DFT results

Sn point defect in the Al35Ga10In3N48 host
functional: HSE (32% exact exchange)
energy above the strain-free binary end members: 43 meV per cation

trigonal Zn3MgPbCl12 [P312, No. 149]
functional: rev-vdW-DF2
density: 3.55 g cm⁻³
signed distance to the hull of all other phases (positive above): 55 meV per atom

monoclinic Zn3Cu5S6 [Cm, No. 8]
functional: r²SCAN
total magnetic moment per atom: 0.00 μB per atom

GaSe grown at 710 °C and anion share 1 with Cd and O doping concentrations of 10^17.25 and 10^16 cm⁻³
functional: VASP (PBEsol with hybrid band edges)
log10 of the p-type carrier density in 1/cm³: 16.38
acceptor binding energy: 0.177 eV
log10 of the compensating charge density in e/cm³: 16.46
dopant supersaturation: 0.0405 eV